At the LDA on r2SCAN+rVV10 geometries level, a free-standing (101) film of 6 cation layers cut from tetragonal (P42/nmc) Hf0.5Zr0.5O2 (indexed on a 3.6 × 3.6 × 5.2 Å cell, Hf and Zr in alternate planes, bare, doped with 2 Dy for Hf and 1 O vacancy per 45 Å² cell, dopants in the outermost cation layer) (remark: the same calculation in r2SCAN+rVV10 missed its lab check; the doped film is only metastable; the doped film is only metastable with the dopants in the middle; includes a rearrangement of a face with the dopants in the middle) shows a segregation energy of Dy from the film's middle, negative if favorable of -0.550 eV per Dy.